Computed values

DFT-LDA predicts that Cd3SeSTe (C2221) (remark: doubtful: it includes the strain energy of another functional's geometry) has a mixing enthalpy with respect to I-4m2 Cd<sub>3</sub>Se<sub>2</sub>Te and I-4m2 Cd<sub>3</sub>S<sub>2</sub>Te of 0.350 meV per atom.